Simulation summary

We ran DFT (LDA) on the (111) surface of fluorite-type CoSi2 (Fm-3m) (18.6 Å film) and found that its N(E) within ~0.2 eV of EF is 0.487 states/eV per atom.
When Cl substituting for S (site 6 of 7) in Ge5S7Se3 (P3m1) (3.57% Cl) is calculated with DFT (r2SCAN), the N(E) within ~0.4 eV of EF is 0.162 states/eV per atom.
When an Al4AuCu(100) slab (I422) (6.2 Å slab) is calculated with PBE+D3 (remark: doubtful: it includes the strain energy of another functional's geometry), the specific surface energy is 1.44 J/m^2.
We ran SevenNet-l3i5 (machine-learned potential) on a Ge2MoSi2Ta(100) slab (C2/m) (4.1 Å slab) and found that its specific surface energy is 0.86 J/m^2.
We ran DFT (LDA) on a two-dimensional crystal of MgO2Sn (Aem2) (number of layers: 1) and found that its conduction-band effective mass is 0.72 m0.
We ran DFT-PBE on zinc-blende GeSn (remark: doubtful: it includes the strain energy of another functional's geometry) and found that its formation energy per atom is 0.04 eV per atom.
We ran DFT-PBEsol on the point defect Pb_Ta in HfMoSi6Ta (P2) (1/4 substitution) and found that its N(E) within ~0.4 eV of EF is 0.343 states/eV per atom.
When HfSe2Te2Zr (P2/m) is calculated with DFT-PBE, the N(E) within ~0.2 eV of EF is 0.210 states/eV per atom.
When AgAl (P4/mmm) is calculated with PBE+D3(BJ)+SOC, the calculated bandgap energy is 0.00 eV.
We ran DFT-PBE on α-Tb (remark: doubtful: the cells may be in different spin or electronic states, so their differences needn't come from the stated change) and found that its magnetic moment per atom is 6.75 μB per atom. As measured, it has a saturation moment per atom of 9.34 μB (hcp, 0 K).
We ran DFT-PBEsol on an α-quartz O2Si(0001) slab (P3221) (9.1 Å slab) and found that its valence band maximum below the vacuum level is 8.40 eV. Measurements on O2Si (amorphous) find an ionisation energy of 9.4 eV.
When the point defect v_Ag^0 in AgCuMg2Sb2 (R3m) (24-atom cell, chemical potentials of the pure elements) is calculated with PET-OMat-S (machine-learned potential), the defect formation energy is 0.06 eV.
We ran DFT-PBE on the (11-20) surface of rhombohedral LaGaO3 (R-3c) (11.2 Å film) and found that its electron affinity χ is 3.52 eV.
When Br2Cs2I4Sn (I4/mmm) is calculated with SevenNet-l3i5+D3(BJ) (machine-learned potential), the V/N is 41.0 A^3/atom.
When AlAs2Ga2Sb (Imm2) is calculated with SevenNet-0 (machine-learned potential), the G_Hill is 21.40 GPa, the isotropic Young's modulus in the Voigt–Reuss–Hill (VRH) scheme is 56.43 GPa, the ν_VRH is 0.318, the Vickers hardness (empirical model) is 3.232 GPa, the polycrystalline P-wave velocity is 4.123 km/s and the vt (polycrystal) is 2.128 km/s.
When vanadium on the hafnium site (next to 4 N and 2 O) in Hf5N5O2 (C2/m) (1/15 substitution) is calculated with DFT (r2SCAN) (remark: doubtful: it includes the strain energy of another functional's geometry), the ΔE_sub is 1.73 eV.
We ran PBE+D3(BJ) on an α-CdO4S(100) slab (16.4 Å slab) and found that its calculated direct band gap is 3.030 eV.
When an AlAs(110) slab (6.0 Å slab) is calculated with DFT (LDA), the electron affinity χ is 5.28 eV. When AlAs (F-43m) is measured, the electron affinity is 3.5 eV (approximate value).
When AsIn5P4 (R3m) is calculated with PET-OMat-S (machine-learned potential), the G_Hill is 29.87 GPa, the isotropic Young's modulus in the Voigt–Reuss–Hill (VRH) scheme is 76.04 GPa, the elastic stiffness c11 is 102.0 GPa, the elastic stiffness c12 is 36.03 GPa, the elastic stiffness c13 is 29.22 GPa and the elastic stiffness c33 is 109.3 GPa.
When S5Se3 (Cm) is calculated with PBE+D3(BJ), the mean nearest-neighbor distance dNN(Se) is 2.240 Å and the mean nearest-neighbor distance dNN(S) is 2.174 Å.
When a CN2Ti3(001) slab (I4/mmm) (19.1 Å slab) is calculated with DFT-PBE, the E_vac − EF is 2.98 eV.
When a neutral Ga-on-Se antisite (site 4 of 4) in Ga2SeS (P3m1) (48-atom cell) is calculated with PBE+D3(BJ) (remark: doubtful), the M_tot per cell is 0.122 μB and the largest local spin magnetic moment μ_spin is 0.014 μB.
When CuPt (P4mm) is calculated with DFT (LDA), the N(E) within ~0.2 eV of EF is 0.759 states/eV per atom.
When Si3As4 (P-43m) is calculated with PBE+D3(BJ), the G_Hill is 42.73 GPa, the isotropic Young's modulus in the Voigt–Reuss–Hill (VRH) scheme is 105.0 GPa, the elastic stiffness c11 is 106.1 GPa, the elastic stiffness c12 is 43.65 GPa, the elastic stiffness c44 is 52.73 GPa and the ν_VRH is 0.229.